formula  case  theory  remark  result
gaseous Ru(Me-amd)(CO)2⁺  singlet, cation of: dicarbonyl(N,N'-dimethylacetamidinato)ruthenium  ωB97X-D3(BJ)  a ground state's spin is unsure  shortest Ru–N bond length (central atom to ligand) 1.944 Å; longest center-to-ligand Ru–N distance 2.084 Å; shortest Ru–C bond length (central atom to ligand) 1.835 Å; longest center-to-ligand Ru–C distance 1.949 Å; θ_C-Ru-C 91 degrees; smallest C–Ru–N bond angle 93 degrees
gaseous Ru(Me-amd)2(CO)⁻  doublet, rearranged, anion of: carbonylbis(N,N'-dimethylacetamidinato)ruthenium  ωB97X-D3(BJ)  -  d_min(Ru–N) 2.052 Å; d_min(Ru–C) 1.791 Å